DFT results

Formula	Symmetry	System	Method	Remark	Result
5-fold site of α-AlF3(01-12)	-	reaction Al(NH2)2* + F* → Al vacancy + AlF(NH2)2(g) at a top Al atom (originally bonded to 5 F), periodic surface cell, 1.92 nm² in area	ωB97M-V//r2SCAN+rVV10	not checked against measurements	etch product desorption energy 5.91 eV
amorphous In-Ga-Zn-O (In:Ga:Zn = 2:1:1)	-	O atom (bonded to 1 In, 2 Ga and 1 Zn at 1.94 to 2.39 Å), non-defective cell, melt-quench realization 4	LAK on r2SCAN geometries	such values missed their lab check; a learned potential made the glass	oxygen-17 quadrupolar coupling C_Q -1.32 MHz
gaseous TaCl3(NEtMe)	-	name: trichloro(ethylmethylamido)tantalum	ωB97M-V//ωB97X-D3(BJ)	-	energy of the relaxed cation relative to the cation at the neutral geometry -0.54 eV
aqueous conversion of [Ce(C2O4)(OH)(H2O)4] (distorted capped trigonal prismatic, doublet, ligand bound by 2 carboxyl O) to [Ce(C2O4)(OH)(H2O)3] (octahedral, doublet, ligand bound by 2 carboxyl O)	-	balanced by liquid water; ligand, in any protonation state: oxalate	r2SCAN-D4/SMD//B3LYP-D4 with no outer waters	not checked against measurements; a structure keeps a stray imaginary mode; Ce's f orbital was held fixed, which can move it by several kJ/mol	ΔG⦵ at 25 °C 11.9 kJ/mol
cyclo[CH(SiCl3)CHCHCHCH]* → cyclo[CH(SiCl2)CHCHCHCH]* + Cl* on Si-terminated tetragonal MoSi2(112)	-	-	RPBE//rev-vdW-DF2	-	barrier height from the adsorbed reactant to the transition state 1.53 eV; apparent activation barrier, referenced to the gas-phase reactant 0.94 eV
W(110) (clean surface)	-	O atom (bonded to H and C, and to W of the surface) of intact adsorbed iPrOH, adsorption density 0.88 nm⁻²	r2SCAN ΔSCF on r2SCAN+rVV10 geometries	its lab check passed, but had no case like this	E_B(O 1s) (E_F = 0, calibrated to one experimental line) 533.48 eV
an isolated pair of neutral Ar and In atoms	-	lowest electronic state found, head-on collision, by centre-of-mass energy	scalar-relativistic r2SCAN	not checked against measurements	minimum approach distance at an energy of 1 eV 2.376 angstrom; minimum approach distance at an energy of 3 eV 2.063 angstrom; minimum approach distance at an energy of 10 eV 1.721 angstrom; minimum approach distance at an energy of 30 eV 1.418 angstrom; minimum approach distance at an energy of 100 eV 1.090 angstrom; minimum approach distance at an energy of 300 eV 0.824 angstrom
cubic Al	Fm-3m, cubic	free-standing [100] NW (diameter 1.03 nm), 21 atoms per period	r2SCAN	not checked against measurements	energy ΔE above the bulk crystalline phase (T = 0 K) 0.486 eV/atom; effective surface energy γ_eff at 0 K (excess energy per nominal area) 1.26 J/m2
perovskite SrTiO3 with 1 Sn for Ti in 8 formula units	-	stress-free, space group R3	r2SCAN+rVV10	not checked against measurements	ECN of Ti 5.8; maximum atomic displacement of Ti relative to its ideal position 0.09 angstrom; average Sn–ligand bond length 2.028 angstrom; shortest Sn bond length 2.023 angstrom; ECN of Sn 6; maximum atomic displacement of Sn relative to its ideal position 0.02 angstrom
orthorhombic Nb5B6	Cmmm, orthorhombic	structure optimized with r2SCAN, axes chosen so that b > c > a	HSE06 + Boltzmann transport with a constant mean free path	not checked against measurements	transverse ordinary magnetoresistance Δρ/ρ_0 (three-axis mean, B × mean free path = 100 T·nm) 2.1 %; transverse ordinary magnetoresistance Δρ/ρ_0 (three-axis mean, B × mean free path = 1000 T·nm) 52 %; orbital magnetoresistance with field parallel to current (average of three axes, B times mean free path = 100 T nm) 0.79 %; orbital magnetoresistance with field parallel to current (average of three axes, B times mean free path = 1000 T nm) 14 %
reaction AlH3(N(CH3)3)* → AlH3* + N(CH3)3* on Al-terminated γ-TiAl(110)	-	-	RPBE//rev-vdW-DF2	this method puts whole depositions too far uphill	ΔE_r (each adsorbed species calculated separately) 0.23 eV
the reaction CH2CHCCH* → CHCHCCH* + H* on Ru(10-11)	-	-	r2SCAN+rVV10//rev-vdW-DF2	not checked against measurements	ΔE_r (each adsorbed species calculated separately) -0.52 eV